When H2Lu2O4Zr (I4/mmm) is calculated with r²SCAN, the net magnetic moment μ is 0.00 Bohr magnetons per atom.

We ran r²SCAN on HfTiO4 (hafnium titanate) (C2/c) and found that its net magnetic moment μ is 0.00 Bohr magnetons per atom.

When HgLu2S4 (Fd-3m) is calculated with r²SCAN, the net magnetic moment μ is 0.00 Bohr magnetons per atom.

We ran r²SCAN on Cu3Ho5Ru2 (R-3m) (remark: 4f moments left out) and found that its net magnetic moment μ is 0.00 Bohr magnetons per atom.

We ran HSE on AuGe4Rb3 (Pmmn) and found that its net magnetic moment μ is 0.00 Bohr magnetons per atom.

We ran r²SCAN on LiMg2ScSn2 (P-4m2) and found that its net magnetic moment μ is 0.00 Bohr magnetons per atom.

We ran GGA-PBEsol on BaLaN4Os2 (P4/mmm) and found that its net magnetic moment μ is 0.00 Bohr magnetons per atom.

When BaGe2 (barium digermanide) (P6/mmm) is calculated with r²SCAN, the net magnetic moment μ is 0.00 Bohr magnetons per atom.

We ran r²SCAN on Cu2BeSiSe4 (I-42m) and found that its net magnetic moment μ is 0.00 Bohr magnetons per atom.

We ran r²SCAN on LaAuSn (P63mc) and found that its net magnetic moment μ is 0.00 Bohr magnetons per atom.

We ran r²SCAN on Cl4Hg3Rb2 (I4/mmm) and found that its net magnetic moment μ is 0.00 Bohr magnetons per atom.

When KNi2CoO6 (P-31m) is calculated with r²SCAN+U, the net magnetic moment μ is 0.00 Bohr magnetons per atom.

When Ge12Pt4Y (Im-3) is calculated with GGA-PBEsol, the net magnetic moment μ is 0.00 Bohr magnetons per atom.

We ran PBE+D3 on ZrIBr (P21/m) and found that its net magnetic moment μ is 0.00 Bohr magnetons per atom.

We ran r²SCAN on BaGa6 (Cmmm) and found that its net magnetic moment μ is 0.00 Bohr magnetons per atom.

We ran LDA on BKOS (P-6) and found that its net magnetic moment μ is 0.00 Bohr magnetons per atom.

We ran r²SCAN+rVV10 on CoGaO3 (R3c) and found that its net magnetic moment μ is 0.00 Bohr magnetons per atom.

We ran r²SCAN on HfN2SZr (P3m1) and found that its net magnetic moment μ is 0.00 Bohr magnetons per atom.

We ran r²SCAN on HgIn2Lu (P4/mmm) and found that its net magnetic moment μ is 0.00 Bohr magnetons per atom.

We ran r²SCAN+rVV10 on Ba3SSi (Pnma) and found that its net magnetic moment μ is 0.00 Bohr magnetons per atom.

When AgAsRb2 (Cmcm) is calculated with r²SCAN+rVV10, the net magnetic moment μ is 0.00 Bohr magnetons per atom.

When Hg6In5 (P4/mmm) is calculated with r²SCAN, the net magnetic moment μ is 0.00 Bohr magnetons per atom.

When Ag2Mo2O7 (silver dimolybdate) (P21/c) is calculated with r²SCAN+rVV10, the net magnetic moment μ is 0.00 Bohr magnetons per atom.

We ran r²SCAN+rVV10 on BiCsI4O12 (Cc) and found that its net magnetic moment μ is 0.00 Bohr magnetons per atom.